DFT results

1. gaseous CrO2: ωB97M(2)//PBE0-D3(BJ) energy of the broken-symmetry singlet relative to the triplet 33.1 kJ/mol
2. gaseous NiCl2(NCMe), NCMe: acetonitrile: PBE0-D3(BJ) energy of the broken-symmetry singlet relative to the triplet 46.8 kJ/mol
3. gaseous [WCl5]2: r2SCAN-D4//PBE0-D3(BJ) (remark: a ground state's spin is unsure) energy of the broken-symmetry singlet relative to the triplet 1.3 kJ/mol
4. gaseous [VI4]2: PBE0-D3(BJ) (remark: a ground state's spin is unsure) energy of the broken-symmetry singlet relative to the triplet 0.4 kJ/mol
5. gaseous [MoEt5]2: ωB97M(2)//PBE0-D3(BJ) (remark: a ground state's spin is unsure) energy of the broken-symmetry singlet relative to the triplet 0.0 kJ/mol
6. gaseous MoOF2: ωB97M-V//PBE0-D3(BJ) energy of the broken-symmetry singlet relative to the triplet 24.6 kJ/mol
7. gaseous ZrCl2: ωB97M(2)//PBE0-D3(BJ) (remark: a ground state's spin is unsure) energy of the broken-symmetry singlet relative to the triplet 14.6 kJ/mol
8. gaseous NbBr3: ωB97M-V//PBE0-D3(BJ) energy of the broken-symmetry singlet relative to the triplet 19.2 kJ/mol
9. gaseous [WF5]2: r2SCAN-D4//PBE0-D3(BJ) (remark: a ground state's spin is unsure) energy of the broken-symmetry singlet relative to the triplet 0.9 kJ/mol
10. gaseous WBr4: ωB97M(2)//PBE0-D3(BJ) energy of the broken-symmetry singlet relative to the triplet 28.0 kJ/mol
11. gaseous IrHF2: ωB97M-V//PBE0-D3(BJ) energy of the broken-symmetry singlet relative to the triplet 28.2 kJ/mol
12. gaseous IrF: r2SCAN-D4//PBE0-D3(BJ) (remark: spin-orbit coupling is treated only roughly) energy of the broken-symmetry singlet relative to the triplet 32.9 kJ/mol